HF with added CF₃CO₂H (10000 Pa, 290 °C) | B3LYP-D3(BJ) (remark: the pressure is the additive's, beside 1,000 Pa of HF) | helper's saddle energy on oxide: 0.26 eV